α-BeO, N–vacancy pair moving on the O sublattice, path: the lowest for long-range travel within one plane, charge +1
functional: PBEsol
remark: not checked against measurements
migration energy barrier: 2.43 eV

2H-WSe2 [P63/mmc], Be on W's site
functional: DD-RSH-CAM
remark: a lower state may be missing
(-/0) thermodynamic transition level above the valence band edge: 0.49 eV
(-/0) thermodynamic transition level below the conduction band edge: 1.02 eV
(2-/-) thermodynamic transition level above the valence band edge: 1.00 eV
(2-/-) thermodynamic transition level below the conduction band edge: 0.50 eV

clean TiN (100) facet, reaction [C4H9S]* + Ru(chd)(CO)3 → [C4H9S]Ru(chd)(CO)2* + CO (Ru(chd)(CO)3 = tricarbonyl(1,3-cyclohexadiene)ruthenium) at a full inhibitor layer of butanethiol (bound by BuSH → C4H9S* + ½ H2; 5.6 per nm²), less one molecule per cell,, lateral cell area: 1.78 nm²
functional: optB88-vdW//r2SCAN+rVV10
remark: not checked against measurements; other bonds change too; the reference layer relaxed to a lower form
reaction energy from the separated reactants to the adsorbed products: 0.98 eV
E(separated products) − E(separated reactants): 1.01 eV

thermal ALD of NiSi on Ni/Si-terminated NiSi(111) using Ni(CH2CHCH2)2 and then SiH2I2, doses: 10 Pa for 2 s then 100 Pa for 10 s, with 5 s purges
functional: a mean-field microkinetic model on r2SCAN+rVV10//rev-vdW-DF2 (worse than guessing on published processes)
remark: this model missed its lab check; growth from the precursor alone may be false; the model has no sink for the precursor's carbon, so any that stays limits growth; some by-products' volatility is assumed; unlimited, CVD-like growth from an endless supply of gas, off the film's composition, with solid C favoured; the amount may depend on the film's assumed reach
net Ni atom uptake per ALD cycle at 400 °C: 34 atoms/nm²
net Si atom uptake per ALD cycle at 400 °C: 68 atoms/nm²

gaseous InI3, name: indium triiodide
functional: CCSD(T)//ωB97X-D3(BJ)
remark: not checked against measurements; probably a little low, as the bonds to iodine come out too short
electron affinity (vertical): 1.17 eV
vertical detachment energy of the anion: 3.05 eV

the reaction TaF* → Ta* + F* on Al-terminated Al3Ta(110)
functional: harmonic transition-state theory on r2SCAN+rVV10//rev-vdW-DF2
remark: the same calculation in rev-vdW-DF2 missed its lab check on barriers
log10 of the forward rate coefficient in s⁻¹ at 200 °C: -0.3
log10 of the forward rate coefficient in s⁻¹ at 300 °C: 1.9
log10 of the forward rate coefficient in s⁻¹ at 400 °C: 3.5
log10(k_rev/s⁻¹) at 300 °C, per site at unit coverages: 10.0

CH2C(C)CH2* → CH2CC* + CH2* on TaN(10-11) (ε phase, N-term.)
functional: r2SCAN+rVV10//rev-vdW-DF2
remark: not checked against measurements
energy of reaction with all species adsorbed separately: -0.82 eV

SiH2I2 on α-cristobalite SiO2(101) with 4.9 single silanols per nm², associative (non-dissociative) adsorption at 0.61 nm⁻²
functional: r2SCAN+rVV10
E_def,surf: 0.08 eV
E(adsorbate in adsorbed geometry) − E(relaxed free adsorbate): 0.00 eV
adsorbate-surface interaction energy E_int at the adsorbed geometry: -0.59 eV
nonlocal correlation contribution to the adsorption energy (dispersion): -0.29 eV
ΔE_ZPE on adsorption: 0.01 eV
harmonic wavenumber of the highest-frequency adsorbate mode: 2283 1/cm

Al vacancy on Al/Cu-terminated θ-CuAl2(101), most stable rearrangement of the surface atoms found with 1×1 periodicity
functional: r2SCAN
remark: not checked against measurements; its lowest form is Al vacancy plus Al on Cu's site plus Cu on Al's site; this form of the face wouldn't be stable in equilibrium
effective formation energy at 300 °C relative to the stoichiometric bulk crystal: 0.06 eV

conversion of ZnCl* + H* to Zn* + HCl* over the ruthenium (0001) surface
functional: harmonic transition-state theory on rev-vdW-DF2
remark: this method missed its lab check on barriers
log₁₀(k1/s⁻¹), forward step, per site with θ = 1 for each adsorbed reactant, T = 200 °C: -2.4
log₁₀(k1/s⁻¹), forward step, per site with θ = 1 for each adsorbed reactant, T = 300 °C: 0.4
log₁₀(k1/s⁻¹), forward step, per site with θ = 1 for each adsorbed reactant, T = 400 °C: 2.4
log10(k_rev/s⁻¹) at 300 °C, per site at unit coverages: 11.8

the reaction CC(O)CHC(C)O* → CHC(C)O* + CCO* on Rh(211) precovered with 5.6 O per nm², 1.07 nm² cell
functional: r2SCAN+rVV10//rev-vdW-DF2
remark: not checked against measurements; the layer rearranges into a higher form than its reference, and a lower one may exist; the search may have missed a lower arrangement of the layer; the slab's lower magnetic state isn't used
energy of reaction with all species adsorbed separately: -0.07 eV

reaction of the OH⁻ anion with Al(OH)F(H2O)–OAl(OH)2(H2O) (model compound for Al2O3) that cleaves the Al–O linkage in water, reactants plus 3 explicit H2O, etchant conc. 1 M, hydrolysis route
functional: LC-ωPBE-D3(BJ)/SMD//B3LYP-D4
remark: this method missed its lab check; includes the metal's uptake of water; the metal may hold too few waters; forms with a further bridge, which can be much lower, were left out
Gibbs free energy of the reactant complex relative to the separated reactants at 25 °C: -59.3 kJ/mol
free energy barrier to Al–O bond breaking measured from the isolated reactants at 25 °C: -28.1 kJ/mol
relative Gibbs energy of the post-reaction complex (25 °C, separated reactants as zero): -47.6 kJ/mol

amorphous oxide with a metal composition of In:Ga:Zn = 3:1:1, In atom (with a share of the trapped electrons; neighbours O at 2.01, 2.15, 2.17 and 2.36 Å; nearest metal Ga at 2.63 Å; 1.63 Å from the defect) at an O vacancy holding one H (charge -1; as H on metal; the missing O was bonded to 2 In and 2 Zn; nearest metals Ga at 1.6 Å, In at 1.6 Å, Zn at 2.1 Å, Ga at 3.2 Å and Zn at 3.4 Å)
functional: r2SCAN
remark: a learned potential made the glass; it may ionize in a larger cell; metals trap two of the electrons, and in HSE06 such forms are almost never as stable as charge +1
defect-induced increase in the s-electron population of the atom's sphere: 0.09

the gas-phase dissociative electron attachment e⁻ + WMe4 → WMe3 + CH3⁻
functional: ωB97M-V//ωB97X-D3(BJ)
remark: not checked against measurements
thermodynamic threshold (T = 0 K): 2.95 eV

wurtzite AlN doped with 25% Y on the cation sites, with the dopants aligned in continuous columns along the c axis, unstressed, Al36Y12N48 simulation cell, polarization switching of 48 f.u. along the lowest unconstrained path identified
functional: r2SCAN+rVV10
remark: not checked against measurements
ΔEsw (switching barrier): 78.6 meV per formula unit

HfO2:Ba (6.25 cat%) in the monoclinic P21/c phase with compensating V_O on 3.12% of sites, Hf30Ba2O62 SQS supercell, one configuration, matched to the polar phase's (001) plane at +2% biaxial strain, own lowest-energy orientation
functional: LDA
remark: not checked against measurements
pseudocubic short-axis length: 5.072 Å
length of the middle pseudocubic axis: 5.101 Å
largest pseudocubic lattice parameter: 5.330 Å

rock-salt MgO, Ni-for-Mg substitution (NiMg), +2 charge state, 1 × 10²⁰ defects per cm³, excluding phonon scattering by free carriers
functional: PBEsol (partly with r2SCAN force constants) + T-matrix and Boltzmann transport
remark: the same calculation in r2SCAN missed its lab check on dopants that give free carriers; the defect's scattering is probably a little low
LTC at 300 K with a 20 nm boundary MFP: 17.0 W/mK
LTC at 300 K with a 100 nm boundary MFP: 26.6 W/mK
LTC at 300 K with a 1000 nm boundary MFP: 35.6 W/mK

Co substituting for Si at the Σ9 (221)[1-10] symmetric tilt grain boundary in fluorite CoSi2, substituting for Si 2.3 Å from the boundary plane, one antisite atom per 1.27 nm²
functional: r2SCAN
remark: not checked against measurements; a lower, rearranged form isn't counted; the antisite atom relaxes over 1 Å off that site
energy change on moving the solute from a substitutional site in bulk CoSi2 to the segregation site: 0.02 eV

a-InGaZnO4 with OH coverage of 6.9 nm⁻², O atom (in CH4AlO; bonded to H and Al; accepting an H bond from O) of the adsorbed product of the step O-AlMe2* + H2O → O-AlMe(OH)* + CH4 (earlier: AlMe3 monomer binds at O-H and loses Me as CH4), surface coverage 0.86 nm⁻²
functional: r2SCAN+rVV10
remark: one small patch, and a learned potential made the glass; the surface is metastable, as it has a lower form; the product may have lower forms
O–H bond length: 0.96 Å
O–Al bond length: 1.74 Å
length of the hydrogen bond accepted from oxygen, measured between H and the acceptor: 1.76 Å
z coordinate relative to the highest non-hydrogen atom of the slab without adsorbate: -0.1 Å

N_Cl in free-standing monolayer β-ZrNCl
functional: HSE06
highest thermodynamically stable charge state: 2 e
lowest stable charge state: -2 e

β-Si3N4 [P63/m, No. 176], C-for-Si substitution neighboring H in an interstitial position (C_Si–H_i), charge +1, atom: N with 1 H at 1.01 Å and 2 Si at 1.70 Å, 1.0 Å from the defect
functional: r2SCAN ΔSCF
remark: such values missed their lab check
N 1s core-level shift relative to the same site in the perfect crystal: 0.37 eV
N 1s core-level binding energy shift relative to the average over N sites in the perfect crystal: 0.07 eV
initial-state term of ΔEB(N 1s) (defective minus perfect crystal, same site): 0.09 eV
final-state contribution to the N 1s core-level shift relative to the same site in the perfect crystal: 0.28 eV

isolated Be⁰–Rb⁰ atom pair, lowest state found, classical two-body scattering using the repulsive portion of V(R), COM collision energy
functional: scalar-relativistic CCSD(T)
remark: not checked against measurements
momentum-transfer cross section at 100 eV: 2.45 Å²
momentum-transfer cross section at 300 eV: 1.21 Å²
momentum-transfer cross section at 1000 eV: 0.507 Å²
momentum-transfer cross section at 3000 eV: 0.193 Å²

the gas-phase ion-pair formation e⁻ + TaEtCl2 → TaEtCl⁺ (rearranged) + Cl⁻ + e⁻
functional: ωB97M-V//ωB97X-D3(BJ)
remark: not checked against measurements; a ground state's spin is unsure
thermodynamic threshold (T = 0 K): 8.11 eV

an isolated pair of neutral Al and Ta atoms, lowest electronic state found, head-on collision, by centre-of-mass energy
functional: scalar-relativistic ωB97M-V
remark: not checked against measurements; lacks spin-orbit coupling, which matters here
distance of closest approach at 1 eV: 1.978 Å
distance of closest approach at 3 eV: 1.823 Å
distance of closest approach at 10 eV: 1.579 Å
distance of closest approach at 30 eV: 1.314 Å
distance of closest approach at 100 eV: 1.033 Å

amorphous oxide with a metal composition of In:Ga:Zn = 5:1:6, H atom (of a hydroxyl; nearest O at 1.015 and 1.56 Å; its O has Zn at 1.98 Å (which has 3 O), In at 2.21 Å (6 O), In at 2.23 Å (6 O)) at an O vacancy holding two H (charge +2; as one H on metal and a hydroxyl; the missing O was bonded to 1 In, 1 Ga and 1 Zn; nearest metals Zn at 1.7 Å, Ga at 2.0 Å, In at 2.8 Å, Zn at 3.3 Å and Zn at 3.3 Å)
functional: r2SCAN
remark: such values missed their lab check, which had only other elements; a learned potential made the glass
electric quadrupole coupling constant C_Q of the ²H nucleus: 0.158 MHz
quadrupolar asymmetry: 0.04

NH3-assisted hydrolysis of the Ge–Ge bond in the germanium cluster model Ge(GeH3)(OH)2-GeH3 in aqueous solution, associative attack at 1 molar etchant, with 3 more water molecules included explicitly
functional: r2SCAN-D4/SMD//B3LYP-D4
remark: this method missed its lab check; the change with temperature is unreliable; ωB97M-V's barriers for Ge and SiGe are far above those from measured etch rates
per-bond log10 TST rate (rate in s⁻¹) for 1 M etchant at T = 80 °C: -1.3

an isolated pair of neutral Kr and Ba atoms, lowest electronic state found, classical scattering by the repulsive part of the potential, Kr striking Ba at rest, by laboratory energy
functional: scalar-relativistic r2SCAN
remark: not checked against measurements
Sn at 161 eV: 457 eV Å²
Sn at 483 eV: 809 eV Å²
Sn at 1610 eV: 1420 eV Å²
Sn at 4831 eV: 2230 eV Å²

silicon oxycarbide (amorphous, 9 at% C, 0 at% H, model formula Si42C10O64), reaction Si-O + H2 → Si-H + H-O of one molecule with one Si-O bond, one bond chosen as representative, 1.63 Å long, coordination 4 O at the attacked Si and 2 Si at the leaving O, angle at that O 134°
functional: PBE0-D3(BJ) on r2SCAN+rVV10 geometries
remark: the same calculation in r2SCAN+rVV10 missed its lab check on reaction energies; the glass is a bond-switching model
energy of reaction from the separated gas molecule and glass, negative when energetically favored: 1.55 eV

the reaction SiFI2* → SiFI* + I* on Si-terminated C54-TiSi2(111)
functional: rev-vdW-DF2
remark: not checked against measurements
energy of reaction with all species adsorbed separately: -0.12 eV

diamond cubic Si [Fd-3m, No. 227], Si interstitial (Si_i), charge -1, spin 1/2, about C2v symmetry, nucleus: Si with 4 Si at 2.35 to 2.36 Å, 5.99 Å from the atom with the most spin, mean of 4 alike
functional: DD-PBE0 on HSE06 geometries
remark: probably depends on the cell's size; sensitive to the k-mesh; the isotropic part lacks core polarization
²⁹Si isotropic hyperfine coupling constant: -8.64 MHz
²⁹Si dipolar hyperfine coupling T (A∥ = a_iso + 2T): 0.08 MHz

step in which surface-bound Al(N(CH3)2)3 and CoCl2 react to leave Al(N(CH3)2)3Cl and CoCl bound to the (110) face of CoAl terminated by aluminum and cobalt
functional: harmonic transition-state theory on RPBE//rev-vdW-DF2
remark: the program warned about an electronic state; the barrier may be far too high, as the path may not begin at the reactant's lowest pose
log10(k_rev/s⁻¹) at 300 °C, per site at unit coverages: 1.8

an SnS-type monolayer of GeS, at +1% biaxial strain, in a form with the polar displacement turned along the zigzag axis, on the polar form's lattice
functional: r2SCAN+rVV10
remark: not checked against measurements
E − E_polar: 879.80 meV per 4-atom cell